Formula	Space group	System	Theory	Remark	Result	measured
Mg₄WTe₃O₁₆	C2, no. 5	(001) plane strained biaxially by -1%	HSE06	-	longest Te–X distance (X = first-shell neighbor) 2.012 Å; lattice strain Δd/d_0 of the (001) planes 0.562 %	-
In4Ga2N3As3	P3m1	+1.5% biaxial strain in the (0001) plane	PBEsol	-	density of electronic states g(E) within roughly 0.4 eV on either side of the Fermi level 0.147 states/eV per atom; elastic strain energy 3.660 meV per atom; direction-averaged in-plane stress σ_ip (positive for tension) 2.102 GPa	-
Ir₈Ge	I4/mmm, no. 139	-	OFR2	-	density of electronic states g(E) within roughly 0.2 eV on either side of the Fermi level 1.172 states/eV per atom	-
cubic perovskite potassium niobium oxide	-	+1% axial strain in the [001] direction	r2SCAN	-	calculated bandgap 1.90 eV	-
Fe₂In₃	P-3m1, no. 164	(0001) plane strained biaxially by -1%	PBEsol+SOC	-	magnetic moment per atom 0.83 μB/atom	-
Cu2ZnGaTe4	Aem2	-	MACE-MPA-0 (machine-learned potential)	-	formation energy per atom -0.29 eV per atom	-
Ni₃AgCu₂Sn₂	R3m, no. 160	-	PBEsol	-	V/N 13.8 Å³ per atom	-
Mo₂S₂SeTe	P2₁/m, no. 11	-	optB88-vdW	doubtful: it includes the strain energy of another functional's geometry	formation energy per atom -0.69 eV per atom	-
TlPrS₂	R-3m, no. 166	-	MACE-MPA-0 (machine-learned potential)	-	VRH shear modulus G 21.48 GPa; VRH-averaged elastic modulus E 54.10 GPa; elastic constant C11 72.44 GPa; elastic constant C12 20.61 GPa; elastic constant C13 22.59 GPa; elastic constant C33 61.70 GPa	-
titania	P6₂22, no. 180	-	evGW0@r2SCAN	-	calculated bandgap 6.47 eV	TiO2 (anatase, I41/amd): band gap 3.21 eV
Sr₂OTe	P4/nmm, no. 129	external pressure of 4 GPa	HSE06	-	ΔV/V -7.032 %	-
AgMnTe₂	Cm, no. 8	-	MACE-MPA-0 (machine-learned potential)	doubtful	formation energy per atom -0.16 eV per atom	-